Cs2Mg2PtTiSb2O12 (P2) was studied in DFT-r2SCAN, where its formation energy equals -2.1 eV per atom.
Lu₆O₂₁Rh₈ (C2/c) was studied in DFT-r2SCAN, where its formation energy equals -2.1 eV per atom.
Within r2SCAN+U, CoCu₁₁La₁₂O₃₆ (P1̄) is found to have a formation energy of -2.3 eV per atom.
Within DFT-r2SCAN, Hf₃N₅Sc (P2₁/m) is found to have a formation energy of -1.9 eV per atom.
K2MgHfS4 (I-42m) was studied in r2SCAN+rVV10, where its formation energy equals -1.6 eV per atom.
Within r2SCANh, K₁₂PoS₂₉Ti₁₂ (P1) is found to have a formation energy of -1.6 eV per atom.
Within DFT-r2SCAN, Zr3Al2Si (Fddd) is found to have a formation energy of -0.7 eV per atom.
Within r2SCAN+rVV10, Bi14PdBr16 (P-1) is found to have a formation energy of -0.6 eV per atom.